Simulation summary

## monoclinic hafnia, Cu atom occupying a Hf lattice site, charge state -2, 1 unpaired electron, off-center Cu, free-carrier scattering neglected, defect concentration 1×10²⁰ cm⁻³, T = 300 K, RTA
r2SCAN + T-matrix and Boltzmann transport results
remark: this method missed its lab check on dopants that give free carriers; the defect's scattering is probably a little low; leaves out scattering by the defect's spin or reorientation; the host's anharmonic force constants fit less well than usual
upper cutoff frequency for 50% of the cumulative phonon thermal conductivity: 2.1 THz
phonon mean free path Λ corresponding to a normalized cumulative thermal conductivity of 50%: 34 nm

## hexagonal lanthana in P-3m1, F atom occupying an O lattice site paired with a Si atom occupying a La lattice site, charge +1, spin 1/2, on the O site with 6 La at a mean 2.73 Å, about C1 symmetry, nucleus: La with 7 O at 2.32 to 2.88 Å, 3.76 Å from the atom with the most spin
PBEsol on HSE06 geometries results
remark: this charge is never the stable one; the cell is far too small for this state
atomic spin population (Voronoi partitioning): 0.107 electrons

## a shorted capacitor of wurtzite Al0.67Sc0.33N (0001) between Pt(111) electrodes, 8 cation planes thick, ordered alloy with zigzag chains of the rarer cation, fcc Pt strained to fit the film, abrupt single-domain model, polarized from bottom to top, with one added N atom in the layer of cation plane 5 from the bottom, one per 55 Å², neutral cell
spin-polarized r2SCAN+rVV10 on geometries relaxed without spin results
remark: not checked against measurements
formation energy of the added N, relative to N2 at 0 K, uncorrected: 3.11 eV

## wurtzite ZnS with Cd on 50% of the cation sites, stress-free, one quasi-random Zn24Cd24S48 cell
r2SCAN meta-GGA results
remark: not checked against measurements
κ⊥ (static, perpendicular to c, fixed strain): 8.69
clamped static relative permittivity along the c axis: 9.23
ordinary component of the high-frequency dielectric tensor, E ⊥ c: 5.40
high-frequency dielectric constant parallel to the c axis: 5.50

## Al(CH3)2F adsorbed on Al-terminated NiAl(100)
rev-vdW-DF2 results
remark: this method missed its lab check on binding energies; some starts fell apart, so it may be short-lived
harmonic Gibbs free energy of adsorption at 10 Pa and 200 °C: -0.51 eV
harmonic Gibbs free energy of adsorption at 10 Pa and 300 °C: -0.25 eV
harmonic Gibbs free energy of adsorption at 10 Pa and 400 °C: 0.00 eV

## bare W(110), surface W atom (bonded to 10 W, and to 2 C and Ru of the adsorbate; 0.1 Å above the adsorbate-free surface's top heavy atom) beside intact adsorbed Ru(EtCp)2, coverage 0.88 per nm²
PBEsol ΔSCF on r2SCAN+rVV10 geometries results
remark: its lab check passed, but had no case like this; partly dissociated, with a bond stretched by over 18%
W 4f7/2 binding energy shift relative to the substrate peak: 0.15 eV

## HZO (HfZrO4) in Pc, N atom occupying an O lattice site paired with a Sr atom occupying a Hf lattice site, alloy with ordered site occupancies, energetically preferred defect structure taken separately for each charge
HSE06 hybrid DFT results
remark: not checked against measurements
relaxation volume of the defect with charge 0: 16.6 Å³

## one Ar atom on free-standing graphene with a divacancy rebuilt as three pentagons and three heptagons
RPBE-D3(0) on r2SCAN+rVV10 geometries results
remark: r2SCAN+rVV10 missed its lab check on the few such cases measured; bonds of the sheet break open; the path crosses beside the opening; partly strain, at r2SCAN+rVV10's lattice constant
energy at the top of the permeation barrier, measured from the gas-phase level: 20.40 eV
activation energy for permeation from the physisorbed state: 20.48 eV

## gaseous BCl2(OtBu), name: (tert-butoxy)dichloroborane
CCSD(T)//ωB97X-D3(BJ) results
remark: not checked against measurements
vertical ionization potential: 11.07 eV
adiabatic ionisation potential (AIP): 10.29 eV

## the aqueous cleavage of the Si-N bond of SiF3-N(SiH3)2 (a cluster model of silicon nitride) by F⁻, 6 further explicit waters, etchant at 1 mol/L, associative path
r2SCAN-D4/SMD//B3LYP-D4 results
remark: this method missed its lab check
ΔGRC relative to isolated reactants (T = 25 °C): 14.4 kJ/mol
relative Gibbs energy of intermediate 1 (adduct, 25 °C, separated reactants = 0): -35.0 kJ/mol
ΔG‡(TS2) with respect to the separated reactants for Si–O bond formation at 25 °C: -11.0 kJ/mol
Gibbs free energy of the second intermediate (adduct) relative to the separated reactants at 25 °C: -27.8 kJ/mol
relative free energy of TS3 (2 H transfers, 25 °C, isolated reactants = 0): -0.3 kJ/mol
relative free energy ΔG of the adduct INT3 at 25 °C with the separated reactants as reference: -36.0 kJ/mol

## gas-phase dissociative ionization e⁻ + NiH(iPr-amd) → Ni(iPr-amd) + H⁺ + 2 e⁻, iPr-amd: N,N'-diisopropylacetamidinato
B2GP-PLYP-D3(BJ)//ωB97X-D3(BJ) results
remark: not checked against measurements
thermodynamic threshold energy at 0 K: 15.63 eV

## InAlP2 in P-4m2, interstitial Na atom
r2SCAN with HSE06 band edges + a hydrogenic model with r2SCAN's band mass results
remark: a lower state may be missing
donor level (+/0) above Ev: 2.22 eV
donor level (+/0) below Ec: 0.05 eV

## bilayer of GaSe-type GaInTe2 (Te-Ga-In-Te from the bottom) in AbbA AccA stacking, site order: bottom to top, uppercase = anion
HSE06-D3(BJ) on r2SCAN+rVV10 geometries results
remark: not checked against measurements
potential step (top vacuum minus bottom vacuum): -200.6 mV

## ruthenium (Ru) in P63/mmc, ordered alloy with As substituting for 1 of 16 Ru atoms, electrically neutral P-6m2 cell of Ru15As, tensile test along [0001], fully relaxed apart from the imposed strain
r2SCAN meta-GGA results
remark: not checked against measurements; run without spin, though a magnetic state lies lower at the highest stress; earlier instabilities weren't tested; the pure host has one before its peak
ideal tensile strength σ_ideal at the first Cauchy stress maximum: 33.8 GPa
engineering strain corresponding to the ideal tensile strength: 11.1 %
relative change in theoretical tensile strength σth vs. the pure host: -25.6 %

## adsorbate-free Pd(111) surface, ordered monolayer of the thiol C12H26S (R-SH → RS* + ½ H2, R = dodecyl), 3.81 molecules/nm², 1 per cell
BEEF-vdW on rev-vdW-DF2 geometries results
remark: this kind of calculation missed its lab check; r2SCAN+rVV10's magnetism here may be an artefact; such changes were mostly too negative
change in work function after coating (Δφ): -1.42 eV

## indium phosphide (InP) in F-43m, Cd_In at the P core of the 90° Shockley partial dislocation, Burgers vector 1/6⟨112⟩, line along ⟨110⟩, glide plane (111), core structure: glide set, with the double-period reconstruction, one defect per 16.7 Å of line
HSE06 on r2SCAN geometries results
remark: the same calculation in r2SCAN missed its lab check in Si; includes the potential of a charged line, which depends on the cell
Eb to the dislocation (Eb > 0 attractive), EF − E_VBM = 0.55 eV: 0.62 eV
Eb to the dislocation (Eb > 0 attractive), EF − E_VBM = 1.35 eV: 0.62 eV